First-principles data

| Formula | Symmetry | Case | Functional | Remark | Result |
|---|---|---|---|---|---|
| PtAg4Zn5 | P4/mmm | - | r2SCAN | - | principal EFG component Vzz at the Pt site 10.6 ×10²¹ V/m²; platinum electric field gradient (EFG) asymmetry parameter 0.00 |
| ZrTi2Te4 | C2/m | - | r2SCAN with spin–orbit coupling | - | magnetocrystalline anisotropy constant 0.016 MJ/m³; magnetic anisotropy ΔE 0.0091 meV per magnetic atom |
| Ba8PdP2 | C2/m | - | r2SCAN | - | average volume per atom 51 Å³ per atom |
| Sc4ZrAl2 | R-3m | - | r2SCAN | - | Néel temperature 65 K |
| BaSr3 | Immm | - | r2SCAN | - | cohesive energy 1.88 eV atom⁻¹; total DOS at the Fermi energy 0.29 per eV per atom; bare Sommerfeld coefficient 2.76 mJ/(mol K²); volumetric mass density 2.81 g cm⁻³ |
| LaSiP3 | P2_1/c | - | HSE06 with spin–orbit coupling | - | Seebeck coefficient along the maximum-conductivity direction at zero doping and T = 600 K -670 uV/K; Seebeck coefficient along the maximum-conductivity direction at zero doping and T = 900 K 201 uV/K; undoped Seebeck coefficient along the second-best conducting direction at 600 K 401 uV/K; Seebeck coefficient S of the undoped material at 600 K along the principal axis of lowest conductivity -900 uV/K |
| Ag6Mo10O33 | P-1 | vanadium substitutional on Mo, chemical potentials from equilibrium with the compound's decomposition products, position 2i, (x, y, z) = (0.18, -0.0, 0.68) | r2SCAN with HSE06 band edges | further charges may be stable | E_form (EF at midgap) 0.67 eV |
| lanthanum monosulfide | P6_3/mmc | - | r2SCAN+rVV10 | - | principal EFG component Vzz at the La site -0.15 ×10²¹ V/m²; lanthanum electric field gradient (EFG) asymmetry parameter 0.00; absolute value of the nuclear quadrupole coupling constant of lanthanum 0.768 MHz; highest La NQR frequency 0.164 MHz; principal EFG component Vzz at the S site -1.09 ×10²¹ V/m²; sulfur electric field gradient (EFG) asymmetry parameter 0.00 |
| tetragonal Pt2Si(101)/cubic Ge(111) interface | - | - | r2SCAN+rVV10 | - | interfacial dipole 0.12 eV |
| CaRh2RuO6 | R3 | - | r2SCAN | - | number of 4d electrons per rhodium atom in filled states 7.3; occupied Rh 4d band centre relative to the VBM -2.94 eV; number of 4d electrons per ruthenium atom in filled states 5.9; occupied Ru 4d band centre relative to the VBM -3.75 eV; number of 2p electrons per oxygen atom in filled states 4.9; occupied O 2p band centre relative to the VBM -4.82 eV |
| rhombohedral Cs2O(0001)/hexagonal K3Bi(0001) heterostructure | - | - | r2SCAN+rVV10 with HSE06 band edges | this method missed its lab check | valence-band edge of Cs2O above that of K3Bi -0.51 eV |
| WFe3 | Immm | - | r2SCAN with spin–orbit coupling | - | orbital magnetic moment of tungsten with spins along c 0.053 Bohr magnetons; orbital moment of W for a-axis magnetisation 0.011 Bohr magnetons |